{"formula": "Th(CN2)2", "sg": "Fddd", "xc": "r2SCAN", "average volume per atom [A^3/atom]": 13.1}
{"formula": "SnGeO4", "sg": "Cmmm", "xc": "r2SCAN", "theoretical density [g/cm³]": 6.62, "decomposition energy (negative if stable) [meV/atom]": 51, "cohesive energy per atom [eV atom⁻¹]": 4.88}
{"formula": "Be5Te3Se2", "sg": "I-4m2", "xc": "r2SCAN", "theoretical band gap [eV]": 2.33}
{"formula": "Li2GeSe3", "sg": "Amm2", "xc": "r2SCAN+rVV10", "net spin moment [Bohr magnetons per atom]": 0.00}
{"formula": "BaPbS3", "sg": "Pnma", "case": "temperature: 300", "xc": "Boltzmann equation in PET-MAD, on a structure that the potential relaxed and DFT didn't", "coherence fraction κ_C/κ_L at 300 K (MLIP, BTE) [%]": 8.00, "four-phonon scattering fraction for heat-carrying phonons at 300 K (BTE, MLIP) [%]": 5.0, "phonon mean-free-path at a normalised accumulated thermal conductivity of 0.5 at 300 K (Peierls–Boltzmann equation, ML interatomic potential) [nm]": 22.0, "phonon thermal conductivity along a at 300 K from the BTE with MLIP force constants [W m-1 K-1]": 1.37, "MLIP-BTE κ_l ∥ b at 300 K [W m-1 K-1]": 2.45, "lattice thermal conductivity along [001] at 300 K obtained by solving the BTE with MLIP force constants [W m-1 K-1]": 1.38}
{"formula": "Cu3SeS2", "sg": "Imm2", "xc": "r2SCAN", "enthalpy of formation [eV atom⁻¹]": -0.26}
{"formula": "SrZn5", "sg": "P6/mmm", "xc": "r2SCAN", "photon-energy span of the hyperbolic band [eV]": 0.00, "chroma": 4, "L* colour parameter": 84, "CIE a*": -3, "b* (yellowness/blueness)": -3, "plasma energy (minimum over polarisation directions) [eV]": 5.66}
{"formula": "Ti4GeB2N2", "sg": "P-6m2", "case": "(20-23)-oriented surface", "xc": "r2SCAN", "surface energy σ [J/m^2]": 2.11}
{"formula": "AgZn3", "sg": "R-3m", "xc": "r2SCAN, from the Fermi surface", "average plasma frequency ω_p [eV]": 8.68}
{"formula": "Cs2CuVTe4", "sg": "Pca2_1", "xc": "HSE06", "theoretical band gap [eV]": 1.49}
{"formula": "PrRu4B4", "sg": "P4_2/n", "case": "(110)-oriented surface", "xc": "LDA", "surface energy σ [J/m^2]": 2.49}
{"formula": "Rb2LiYCl6", "sg": "Fm-3m", "xc": "HSE06", "theoretical E_g^dir [eV]": 6.35, "theoretical band gap including spin-orbit coupling [eV]": 6.31}
{"formula": "Na4Zn3V3O12Cl", "sg": "P-43n", "xc": "HSE06", "theoretical band gap [eV]": 5.11}
{"formula": "YCu2O4", "sg": "C2/c", "xc": "Boltzmann equation in the hybrid HSE06", "coherence fraction κ_C/κ_L at 300 K (HSE06, BTE) [%]": 2.26, "phonon ⟨Γ/ω⟩ at 300 K (HSE06, BTE) [%]": 1.02}
{"formula": "TaNbO2I4", "sg": "P1", "xc": "r2SCAN, static, by perturbation theory", "largest static nonlinear optical coefficient d for parallel polarisations [pm/V]": 25.47, "static Kurtz–Perry effective NLO coefficient d_KP [pm/V]": 14.77}
{"formula": "Re2SiO6", "sg": "P-31m", "case": "temperature: 300", "xc": "r2SCAN", "c-axis phonon thermal conductivity κ_ph at T = 300 K (Boltzmann transport equation, r²SCAN meta-GGA) [W m-1 K-1]": 54.20}